OH adlayer on the Ir(211) surface, surface cell area 1.09 nm² by RPBE//rev-vdW-DF2 (remark: at best metastable in rev-vdW-DF2) -> mean energy of formation per adsorbate from H2O(g) and H2(g) at 11.0 per nm² 0.18 eV
N(CH3)2 adlayer on the Ru/Si-terminated RuSi(110) surface (CsCl structure), surface cell area 0.97 nm² by optB88-vdW//rev-vdW-DF2 (remark: not checked against measurements; the surface itself rearranges; a forced packing, past saturation) -> mean energy of formation per adspecies at a surface density of 7.2 nm⁻², relative to CH4(g), NH3(g) and H2(g) 2.65 eV
atomic Cl adlayer on Si-terminated C49-TiSi2(021) (a < c < b), surface cell area 1.36 nm² by optB88-vdW//rev-vdW-DF2 (remark: not checked against measurements) -> E_form per adsorbate (mean, 0.7 nm⁻², Cl2(g) reference) -2.35 eV, E_form per adsorbate (mean, 3.7 nm⁻², Cl2(g) reference) -2.31 eV, E_form per adsorbate (mean, 5.2 nm⁻², Cl2(g) reference) -2.25 eV, E_form per adsorbate (mean, 7.4 nm⁻², Cl2(g) reference) -2.15 eV
an adlayer of CH3C on Si-terminated ZrSi2(021) (axes c < a < b), 0.92 nm² cell by RPBE//rev-vdW-DF2 (remark: not checked against measurements; the surface itself rearranges) -> mean energy of formation per adsorbate from CH4(g) and H2(g) at 8.7 per nm² 3.14 eV, mean energy of formation per adsorbate from CH4(g) and H2(g) at 9.8 per nm² 3.35 eV
an adlayer of C2H5 on Ru(0001), 1.02 nm² cell by r2SCAN+rVV10//rev-vdW-DF2 -> mean energy of formation per adsorbate from CH4(g) and H2(g) at 1.0 per nm² 0.72 eV, mean energy of formation per adsorbate from CH4(g) and H2(g) at 2.9 per nm² 0.76 eV, mean energy of formation per adsorbate from CH4(g) and H2(g) at 3.9 per nm² 0.79 eV, mean energy of formation per adsorbate from CH4(g) and H2(g) at 4.9 per nm² 0.87 eV, mean energy of formation per adsorbate from CH4(g) and H2(g) at 5.9 per nm² 0.91 eV, mean energy of formation per adsorbate from CH4(g) and H2(g) at 6.9 per nm² 1.04 eV
(CH3)3CN adlayer on the Mo(321) surface, surface cell area 1.67 nm² by optB88-vdW//rev-vdW-DF2 (remark: not checked against measurements) -> mean energy of formation per adspecies at a surface density of 4.2 nm⁻², relative to CH4(g), NH3(g) and H2(g) 1.12 eV
SiCl/MoSi2(110) adlayer (tetragonal, Mo/Si-terminated substrate), surface cell area 1.25 nm² by rev-vdW-DF2 (remark: not checked against measurements; at best metastable in rev-vdW-DF2) -> mean energy of formation per adspecies at a surface density of 8.8 nm⁻², relative to SiH4(g), HCl(g) and H2(g) -1.34 eV
CHC overlayer on tetragonal WSi2(112) with Si termination, surface cell area 1.24 nm² by rev-vdW-DF2 (remark: not checked against measurements; the surface itself rearranges; a forced packing, past saturation) -> mean energy of formation per adsorbate from CH4(g) and H2(g) at 13.7 per nm² 3.87 eV, mean energy of formation per adsorbate from CH4(g) and H2(g) at 14.5 per nm² 4.14 eV
OH adlayer on the Cu(111) surface, surface cell area 0.9 nm² by optB88-vdW//rev-vdW-DF2 (remark: at best metastable in rev-vdW-DF2) -> mean energy of formation per adsorbate from H2O(g) and H2(g) at 11.1 per nm² 0.04 eV
cyclopentadienyl on TiN(100) with mixed N–Ti termination, surface cell area 1.07 nm² by r2SCAN+rVV10//rev-vdW-DF2 (remark: not checked against measurements) -> mean energy of formation per adsorbate from CH4(g) and H2(g) at 0.9 per nm² 5.31 eV, mean energy of formation per adsorbate from CH4(g) and H2(g) at 1.9 per nm² 5.29 eV, mean energy of formation per adsorbate from CH4(g) and H2(g) at 2.8 per nm² 5.27 eV, mean energy of formation per adsorbate from CH4(g) and H2(g) at 3.7 per nm² 5.66 eV
Al-terminated Al3Ta(110) with an adlayer of CN, surface cell area 1.4 nm² by rev-vdW-DF2 (remark: not checked against measurements; the surface itself rearranges; at best metastable in rev-vdW-DF2; lies above a mixture of thinner and denser layers in rev-vdW-DF2; may be far too high, as forms that rebuild the surface were set aside) -> mean energy of formation per adspecies at a surface density of 8.6 nm⁻², relative to CH4(g), NH3(g) and H2(g) 2.50 eV
atomic Cl overlayer on the Al-Sc co-terminated (111) face of Al3Sc, surface cell area 1.16 nm² by optB88-vdW//rev-vdW-DF2 (remark: not checked against measurements; the surface itself rearranges) -> E_form per adsorbate (mean, 11.2 nm⁻², Cl2(g) reference) -2.16 eV